Simulation summary

## cluster of 4 Pd atoms on Ag(111), unreacted adsorbed state
DFT-PBEsol results
remark: the same calculation in r2SCAN+rVV10 missed its lab check; rests on an intact structure that is metastable against reacting with the surface
relative energy of the upright or heaped isomer with respect to the flat-lying isomer: 1.00 eV